Simulation summary

pristine (1̄11) facet of m-HfO₂, F atom (in C4F5; bonded to C; F-C 1.30 Å; one of 2 alike) of reacted hexafluorobutadiene (split into C4F5 (on Hf and O) and F (on Hf)), coverage 0.76 per nm² / r2SCAN ΔSCF on r2SCAN+rVV10 geometries (remark: not checked against measurements; other products may be lower) / core-level F 1s binding-energy shift (relative to F bonded to C in gaseous C4F6, F-C 1.31 Å): -1.11 eV / initial-state part of the F 1s shift (relative to F bonded to C in gaseous C4F6, F-C 1.31 Å): -0.11 eV / final-state (screening) part of the F 1s shift (relative to F bonded to C in gaseous C4F6, F-C 1.31 Å): -1.00 eV
H–Si(110) (one Si–H bond per top-layer atom), F atom (bonded to Si of the surface; one of 3 alike) of reacted ClF3 (split into Cl (on Si) and 3 × F (on Si)), coverage 0.80 per nm² / HSE06 ΔSCF on r2SCAN+rVV10 geometries (remark: not checked against measurements; other products may be lower) / core-level F 1s binding-energy shift (relative to F bonded to Cl in gaseous ClF3, a mean over 3 such atoms): -1.96 eV
beta-Si₃N₄ (0001) (clean surface), F atom (bonded to C; one of 2 alike) of intact adsorbed CHF3, coverage 0.67 per nm² / r2SCAN ΔSCF on r2SCAN+rVV10 geometries (remark: not checked against measurements; the surface is metastable, as it has a lower form; at best metastable, as a reacted form is lower; less sure, as electrons probably drifted into a level that the hole pulls down) / core-level F 1s binding-energy shift (relative to F bonded to C in gaseous CHF3): 0.54 eV / final-state (screening) part of the F 1s shift (relative to F bonded to C in gaseous CHF3): -1.49 eV
bare Mo(110), F atom (bonded to Ta) of intact adsorbed TaF5, coverage 0.89 per nm² / RPBE ΔSCF on r2SCAN+rVV10 geometries (remark: not checked against measurements; partly dissociated, with a bond stretched by over 18%) / core-level F 1s binding-energy shift (relative to F bonded to Ta in gaseous TaF5, a mean over 5 such atoms, after adding the adsorbate-free surface's work function): -3.80 eV